First-principles data

amorphous InGaZnO4 (cooled at 270 K/ps), In atom (bonded to 6 O; 3.49 Å from the defect) at an O vacancy holding one H (charge +1; as H on metal; the missing O was bonded to 2 In and 1 Ga; nearest metals Ga at 1.9 Å, In at 2.1 Å, In at 2.5 Å, Ga at 3.5 Å and In at 3.5 Å) by LAK on r2SCAN geometries (remark: such values missed their lab check, which had only other elements; a learned potential made the glass) => ¹¹⁵In nuclear quadrupole coupling constant (C_Q) -208 MHz